Calculated properties

HSE06 predicts that the O–As complex (O_C–As_Si) in 4H-SiC (global-minimum configuration found for each charge state) (remark: not checked against measurements) has a transition level above valence band (+2/+1) of 0.58 eV, a pressure coefficient of the transition level's height above the valence band (+2/+1) of 4 meV/GPa and a pressure coefficient of the transition level's depth below the conduction band (+2/+1) of -2 meV/GPa.
r2SCAN+rVV10 on r2SCAN geometries gives an interstitial Na atom in organosilicate glass (SiCOH) with CH3:Si = 1:1 (average of the lowest-energy sites of the cells) (remark: not checked against measurements; the glass is a bond-switching model) a transition level above valence band (+1/0) of 5.03 eV.